DFT results

PBEsol predicts that CaMg2PAs (P3m1) has a wavenumber of the lowest-lying optical phonon at the Brillouin zone centre (negative if imaginary) of 134.5 cm-1, a ⟨ε∞⟩ of 8.640, a mean linear expansion coefficient α at 300 K of 13.05 10⁻⁶/K, a basal-plane linear expansion coefficient α⊥ at 300 K of 11.04 10⁻⁶/K, a linear thermal expansion coefficient parallel to the c axis at 300 K of 17.09 10⁻⁶/K and a macroscopic Grüneisen parameter at 300 K of 1.283.